clean Cu(110), ordered monolayer of the thiol C18H38S (R-SH → RS* + ½ H2, R = octadecyl), Γ = 3.72 molecules nm⁻², 1/cell by rev-vdW-DF2 (remark: this kind of calculation missed its lab check; without the metal adatoms that real thiolates bind; such tilts were far too large) → cant angle of the chains from the surface normal 48 degrees
zinc oxide (ZnO), As replacing O (As_O), μ_tot(q = +3) = 0 μB, μ_tot(q = +2) = 1 μB by HSE (remark: it has rearranged away from the named sites; the same atoms are lower as another defect; a lower electronic state was found; one charge is never the lowest (negative U); one vibration describes it poorly; such barriers missed their lab check, and real ones can be far lower) → height of the crossing point above the initial-state minimum in the configuration coordinate diagram, hole capture at q = +2 0.31 eV
monoclinic gallium oxide, Zn replacing Ga paired with Ti replacing Ga (Zn_Ga–Ti_Ga), charge +1, spin 1/2, on the Ga site with 4 O at a mean 1.84 Å and the Ga site with 6 O at a mean 2.00 Å, about C1 symmetry, nucleus: O with 2 Ga at 1.91 to 2.04 Å and 1 Zn at 1.99 Å, with the most spin by PBEsol on HSE06 geometries → ¹⁷O hyperfine coupling (Axx + Ayy + Azz)/3 -34.2 MHz, ¹⁷O dipolar hyperfine coupling T (A∥ = a_iso + 2T) -77.8 MHz, ¹⁷O quadrupolar coupling constant CQ -4.57 MHz, Voronoi spin population of the atom 0.506 electrons
reaction SiH3N(CH3)2* → N(CH3)2* + SiH3* on Co/Si-terminated CoSi(100) precovered with 1.9 (EtCp) per nm², 1.56 nm² surface supercell by harmonic transition-state theory on rev-vdW-DF2 (remark: this method missed its lab check on clean surfaces' barriers; only an estimate, as no saddle converged; may be too fast, as any rise to the separated fragments isn't counted) → decadic logarithm of the reactive sticking coefficient at 300 °C in the absence of blocking by the layer -0.8
grain-boundary diffusion of P along the (10-11)[1-210] symmetric tilt boundary of hcp Ru by r²SCAN (remark: this method missed its lab check) → energy change on segregation from the lowest-energy site in bulk Ru (negative if energetically favourable) -1.13 eV
germanium (Ge), Fe at an interstitial site (Fe_i), at the measured lattice, charge +1, spin 3/2, about C3v symmetry, nucleus: Ge with 4 Ge at 2.45 to 2.53 Å and 1 Fe at 2.79 Å, 2.79 Å from the atom with the most spin, mean of 3 alike by PBEsol on HSE06 geometries → Voronoi spin population of the atom 0.013 electrons
a-InGaZnO (In:Ga:Zn = 10:1:1), O atom (bonded to 3 In at 2.09 to 2.21 Å) (the lower in coupling of 2 such), defect-free, melt-quenched sample 5 by LAK on r2SCAN geometries (remark: such values missed their lab check; a learned potential made the glass) → electric quadrupole coupling constant C_Q of the O-17 nucleus 2.87 MHz
monolayer GaSe-type InTe on a polar monolayer of α-In2Se3-type Ga2Se3, √3×√3 on 2×2 cells, rotated by 30°, the polar layer strained to fit, the polar layer's dipole away from GaSe-type InTe, which lies on its sixfold side by HSE06 on r2SCAN+rVV10 geometries (remark: not checked against measurements) → calculated band gap Eg 1.2 eV
SiC (space group P63mc), C on Si's site at the Si core of the Frank partial of vacancy type, 4H polytype, Burgers vector 1/4[0001], line along ⟨11-20⟩, fault plane (0001), lowest core structure found, one defect per 12.3 Å of line by r²SCAN → dNN(C) at the dislocation core, q = 0 1.65 angstrom, net atomic charge of C at the dislocation core from Löwdin population analysis, charge state 0 -0.16 e, distance of the lowest-energy site from the dislocation core centre, charge state 0 2.7 angstrom, excess Voronoi volume of its most stable site in the clean dislocation core, for charge state 0 15.4 %
BeSe (space group F-43m), in tension along [111], other stresses relaxed by r²SCAN (remark: not checked against measurements) → critical engineering strain εc at peak tensile stress 12.5 %
a-InGaZnO (In:Ga:Zn = 1:3:6), O atom (of a hydroxyl; neighbours Zn at 1.94 Å (which has 5 O), In at 2.19 Å (4 O), Ga at 2.32 Å (5 O); H at 0.988 Å; 0.99 Å from the defect) at interstitial H (charge -1; as a hydroxyl; nearest metals Zn at 2.4 Å, Zn at 2.4 Å, Ga at 2.6 Å, In at 2.7 Å and Ga at 3.0 Å) by HSE06 on r2SCAN geometries (remark: such values missed their lab check; a learned potential made the glass; metals trap two of the electrons, and in HSE06 such forms are almost never as stable as charge +1; includes a lasting rearrangement of the glass) → electric quadrupole coupling constant C_Q of the O-17 nucleus -5.03 MHz, asymmetry parameter η of the electric field gradient tensor 0.18
antimony telluride (Sb2Te3), lattice Te atom given an initial recoil energy, tetradymite structure, 3-fold coordinated by Sb, 140-atom supercell at 0 K, r2SCAN+rVV10 lattice constants, recoil ~3° from [0001] and 53° from a bond direction, impact parameter 2.3 Å with the Te atom 3.8 Å ahead, single trajectory at 11.9 eV recoil energy by r2SCAN molecular dynamics → PKA displacement magnitude Δr(t = 7.85 fs) 0.33 angstrom, PKA displacement magnitude Δr(t = 10.54 fs) 0.44 angstrom, PKA displacement magnitude Δr(t = 16 fs) 0.67 angstrom, PKA displacement magnitude Δr(t = 24.58 fs) 1.00 angstrom, PKA displacement magnitude Δr(t = 37.08 fs) 1.44 angstrom, PKA displacement magnitude Δr(t = 54.73 fs) 2.00 angstrom
α-quartz SiO2 (space group P3221), Al on Si's site next to interstitial Li, charge +1, spin 1/2, about C1 symmetry, nucleus: Si with 4 O at 1.60 to 1.64 Å, 3.85 Å from the atom with the most spin by HSE (remark: HSE06, which gave the structure, may spread the hole too far; the isotropic part lacks core polarization) → isotropic hyperfine constant a(²⁹Si) 4.89 MHz, b(²⁹Si) (A∥ = a + 2b) -0.49 MHz
amorphous indium zinc oxide with an atomic In:Zn ratio of 1:2, O atom (bonded to 2 In and 2 Zn at 1.94 to 2.41 Å), defect-free, melt-quenched sample 4 by LAK on r2SCAN geometries (remark: such values missed their lab check; a learned potential made the glass) → electric quadrupole coupling constant C_Q of the O-17 nucleus -2.32 MHz
amorphous gallium zinc oxide with an atomic Ga:Zn ratio of 1:1, O atom (of a hydroxyl; neighbours Ga at 1.85 Å (which has 4 O), Zn at 1.97 Å (4 O); H at 0.984 Å; 0.98 Å from the defect) at interstitial H (charge +1; as a hydroxyl; nearest metals Ga at 2.4 Å, Zn at 2.5 Å, Ga at 2.6 Å, Zn at 3.1 Å and Zn at 3.1 Å) by HSE06 on r2SCAN geometries (remark: such values missed their lab check; a learned potential made the glass; includes a lasting rearrangement of the glass; the sign means little, as η is near 1) → electric quadrupole coupling constant C_Q of the O-17 nucleus -6.29 MHz, asymmetry parameter η of the electric field gradient tensor 0.95
Al-substituted InP (F-43m, 3.12% Al occupancy on the In site, 6.1×10²⁰ cm⁻³), without spin-orbit coupling, r2SCAN+rVV10 cell size and shape kept as before doping, periodically spaced neutral dopants by TASK on r2SCAN geometries (remark: not checked against measurements) → ΔE_VBM (doped minus undoped, host cores aligned) -0.024 eV, unfolded spectral weight of the valence band maximum 98 %, Al character of the VBM 0.3 %, doping-induced conduction band edge shift (aligned at the host cores) 0.015 eV, retained spectral weight at the conduction band minimum (CBM) 100 %, Al contribution to the conduction band minimum 0.7 %
amorphous gallium zinc oxide with an atomic Ga:Zn ratio of 1:2, Zn atom (bonded to 4 O; 3.72 Å from the defect) at an O vacancy holding one H (charge +1; as H on metal; the missing O was bonded to 2 Ga and 1 Zn; nearest metals Ga at 2.1 Å, Zn at 2.3 Å, Ga at 2.4 Å, Ga at 3.0 Å and Zn at 3.2 Å) by LAK on r2SCAN geometries (remark: such values missed their lab check; a learned potential made the glass; includes a lasting rearrangement of the glass) → C_Q(⁶⁷Zn) 33.0 MHz
a-InGaZnO (In:Ga:Zn = 2:3:1), Ga atom (bonded to 5 O; 3.76 Å from the defect) at an O vacancy (charge +2; the missing O was bonded to 1 In and 2 Ga; nearest metals Ga at 1.9 Å, Ga at 2.3 Å, In at 2.5 Å, In at 3.0 Å and Ga at 3.2 Å) by LAK on r2SCAN geometries (remark: such values missed their lab check; a learned potential made the glass) → C_Q (e²qQ/h) of ⁷¹Ga 9.3 MHz
the gas-phase silylation Pt(MeCp)(CH3)3 + SiHCl3 → Pt(SiCl3)(MeCp)(CH3)2 + CH4 by transition-state theory with Eckart tunneling on ωB97M-V//ωB97X-D3(BJ) (remark: not checked against measurements; part of the path wasn't followed, so the barrier may be higher) → log10 k at 100 °C (high-pressure limit, k in cm³ molecule⁻¹ s⁻¹) -34.3, log10 k at 200 °C (high-pressure limit, k in cm³ molecule⁻¹ s⁻¹) -30.4, log10 k at 300 °C (high-pressure limit, k in cm³ molecule⁻¹ s⁻¹) -27.7, log10 k at 400 °C (high-pressure limit, k in cm³ molecule⁻¹ s⁻¹) -25.8
orthorhombic Hf0.5Zr0.5O2(100) on amorphous SiO2, Hf atom (bonded to 7 O at 2.03 to 2.57 Å; 3.7 Å from the defect's centre; 1.0 Å into the orthorhombic Hf0.5Zr0.5O2 from the interface) at an O vacancy with added 2 H (charge +4; 0.7 Å into the amorphous SiO2 from the interface) in a stack by HSE06 ΔSCF (remark: atoms' shifts narrowly missed their lab check; one small model of the interface; the alloy is an ordered stand-in; the passivant doesn't stay bonded at the defect; the frozen core made Hf's shifts 21% too large in test molecules) → Hf 4f core-level shift (CLS) referenced to the same atom in the defect-free cell 1.47 eV
amorphous gallium zinc oxide with an atomic Ga:Zn ratio of 1:5, O atom (bonded to 2 Ga and 1 Zn; 2.95 Å from the defect) at an O vacancy with one H 2.1 Å away (charge -1; as H on metal; the missing O was bonded to 1 Ga and 2 Zn; the metals nearest to the vacant site are Ga at 1.4 Å, Zn at 1.7 Å, Zn at 1.7 Å, Zn at 2.9 Å and Ga at 3.2 Å) by r²SCAN (remark: such values missed their lab check; a learned potential made the glass; metals trap two of the electrons, and in HSE06 such forms are almost never as stable as charge +1; the sign means little, as η is near 1) → electric quadrupole coupling constant C_Q of the O-17 nucleus 3.84 MHz, asymmetry parameter η of the electric field gradient tensor 0.93
single As adatom on clean GaAs(110) by transition-state theory on PBEsol with r2SCAN+rVV10's prefactor (remark: the same calculation in r2SCAN+rVV10 missed its lab check on barriers; a lower route may have been missed) → adatom hop rate per path along the easy diffusion direction at 25 °C 0.18 s⁻¹, adatom hop rate per path along the easy diffusion direction at 100 °C 91 s⁻¹, adatom hop rate per path along the easy diffusion direction at 250 °C 110000 s⁻¹, adatom hop rate per path along the easy diffusion direction at 400 °C 5.7e+06 s⁻¹
fluorinated MgO(111), with 13.1 F per nm², reaction Mg* + 2 F* + HCl(g) → Mg vacancy + MgFCl(g) + HF(g) at a top Mg atom (originally bonded to 3 O and 3 F), surface unit cell of 1.22 nm² by HSE06-D3(BJ)//r2SCAN+rVV10 (remark: r2SCAN+rVV10 missed its lab check on which materials etch) → energy of the overall reaction per atom removed 6.86 eV
ClF3 on the fully Si–CH3 terminated Si(111) surface, coverage 0.87 per nm², reacted: split into FCl (unbound), CH3F (with CH3 from the surface, unbound) and F (on Si), 2 Cl-F bonds opened by HSE06-D3//r2SCAN+rVV10 (remark: not checked against measurements) → reaction energy for chemisorption from the gas, with reaction at the surface (negative = exothermic) -4.70 eV